Q: What does RPBE ΔSCF on r2SCAN+rVV10 geometries give for a surface Cu atom (bonded to 9 Cu, and to Br of the adsorbate; level with the adsorbate-free surface's top heavy atom; one of 4 alike) beside intact adsorbed HfBr4 on bare Cu(111) surface (θ = 1.14 nm⁻²) (remark: its lab check passed, but had no case like this)?
A: The core-level Cu 2p3/2 binding energy (from the Fermi level, calibrated to one measured line) is 932.62 eV and the core-level Cu 2p3/2 binding-energy shift (relative to the substrate's own line) is -0.19 eV.

Task: estimate the r²SCAN result for InAs (F-43m) with P on 6.25% of the As sites (1.1×10²¹ cm⁻³) (periodic array of neutral dopants, at the undoped r2SCAN+rVV10 lattice, no spin-orbit coupling) (remark: the same calculation in HSE06 missed its lab check).
Answer: computed change in the band gap on doping (between the host-like band edges) 0.021 eV

Q: What does r²SCAN give for an O atom (bonded to 2 Ga and 1 Zn; 2.94 Å from the defect) at interstitial H (charge -1; as a hydroxyl; nearest metals Zn at 2.4 Å, Ga at 2.4 Å, Zn at 2.7 Å, In at 3.1 Å and In at 3.3 Å) in amorphous InGaZnO4 (remark: such values missed their lab check; a learned potential made the glass; metals trap two of the electrons, and in HSE06 such forms are almost never as stable as charge +1; includes a lasting rearrangement of the glass; the sign means little, as η is near 1)?
A: The quadrupole coupling C_Q of ¹⁷O is 3.07 MHz and the field-gradient asymmetry η is 0.90.

Q: What does ωB97M-V/SMD//B3LYP-D4 give for the aqueous cleavage of the Si-N bond of Si(SiH3)(NH2)2-NHSiH3 (a cluster model of silicon-rich nitride) by F⁻ (3 additional explicit water molecules, 1 M etchant, associative mechanism) (remark: this method missed its lab check; the vibrations don't confirm a saddle; ωB97M-V's Si-N barriers are far below those from measured etch rates)?
A: The Gibbs energy barrier at 25 °C (largest rise from the reactants or any minimum reached first) is 76.7 kJ/mol, the log10 of the Eyring rate per bond in s⁻¹ (25 °C, 1 mol/L of etchant) is -0.7 and the log10 of the second-order Eyring rate constant per bond in L mol⁻¹ s⁻¹ (25 °C, dilute limit) is -0.7.